Computed values

[PET-OMAD-S (machine-learned potential)] Li1 O8 [Cm]: mean atomic volume = 10.9 Å³ per atom
[PBEsol] MgWO4 [Cmcm]: shear sound speed (polycrystalline) = 2.681 km s⁻¹, Debye temperature (elastic) = 373.2 K
[MACE-MPA-0 (machine-learned potential)] S2 Sc3 Se2 [C2/m], (001) in-plane biaxial strain of +1%: frequency of the lowest Γ-point optical mode (negative values denote imaginary frequencies) = 83.44 cm⁻¹
[r²SCAN] Cd1 N1 Sc3 [Pm-3m], at the lattice parameters of MgSc₃N (remark: without LO-TO splitting): maximum zone-center phonon frequency (no LO-TO splitting) = 403 cm⁻¹
[MACE-MPA-0 (machine-learned potential)] Cr1 Mo1 Ta4 Ti4 [P-1]: compression modulus = 155 GPa
[LAK] Ir4 Ni1 Si2 [R-3m], (0001) in-plane biaxial strain of +1.5%: near-Fermi-level density of states (DOS, window half-width ≈ 0.2 eV) = 0.567 states/eV per atom
[EV93] ordered Si₀.₁₂₅Ge₀.₈₇₅ [Pmm2]: calculated smallest direct gap = 0.834 eV
[N12] Au1 Cu3 I4 [P-43m] (remark: doubtful): low-frequency dielectric constant = 9.9